At the DFT-PBE level, MgCu2-type LuAl2 shows a bulk modulus B0 of 84 GPa.

At the HSEsol level, rhombohedral Cd2SeTe (space group R3m, no. 160) (-2.4% biaxial strain in the (0001) plane) shows a theoretical bandgap of 0.8 eV.

At the DFT-PBEsol level, monoclinic MnZnS2 (space group Cm, no. 8) (-1% biaxial strain in the (010) plane) shows a largest on-site spin moment of 3.967 μ_B, a strain energy per atom of 1.438 meV/atom and a mean in-plane stress σ∥ (positive = tensile) of -1.113 GPa.

At the PET-OMAD-S (machine-learned potential) level, tetragonal Li2ZnSnS4 (space group I-42m, no. 121) (-1.5% uniaxial strain along [100]) shows a strain energy per atom of 0.436 meV/atom and a stress along the uniaxial loading direction (positive for tension) of -0.444 GPa.

According to DFT (r2SCAN), orthorhombic Zr2Ti2NbN5 (space group Immm, no. 71) (+3% biaxial strain in the (100) plane) has a cell parameter a of 3.066 Å, a cell length b of 4.574 Å, a cell parameter along the c axis of 16.10 Å, a density of 6.489 g/cm3, a nearest-neighbor distance averaged over all atoms of 2.197 Å and a d_min(Zr–first shell) of 2.227 Å.

According to DFT (r2SCAN), Ba2RuNbO6 (space group P4/mmm) (at 1.5 GPa) (remark: doubtful) has a V/N of 13 A^3/atom.

According to DFT-PBEsol, monoclinic Ag2PbZrS4 (space group C2/m, no. 12) has a density of 6.042 g/cm3, a nearest-neighbor distance averaged over all atoms of 2.627 Å, a cell parameter a of 13.61 Å, a cell length b of 3.743 Å, a cell parameter along the c axis of 7.251 Å and a β (conventional cell) of 107.0 deg.

At the DFT-PBE level, tetragonal Sr2RuSnO6 (space group I4/m, no. 87) (-1.6% uniaxial strain along [001]) shows a magnetic moment per atom of 0.2 Bohr magnetons per atom.

At the DFT-PBE level, orthorhombic ScNbO4 (space group Cmmm, no. 65) (on the lattice of GaNbO4) (remark: without LO-TO splitting) shows a highest phonon wavenumber at q = 0 (without LO–TO splitting) of 849 cm-1.

At the PBE+D3(BJ) level, a two-dimensional (2D) nanosheet of Al4TeSe2S shows a hole effective mass mh* harmonically averaged over directions of 0.239 m0.

At the SevenNet-0 (machine-learned potential) level, orthorhombic InNbO4 (space group Cmmm, no. 65) shows an enthalpy of formation of -2.2 eV atom⁻¹.

According to DFT-PBEsol, monoclinic Pt4GeSi3 (space group Pm, no. 6) has a d_min(Pt–first shell) of 2.408 Å and a longest Pt–neighbour distance in the first coordination sphere of 2.984 Å.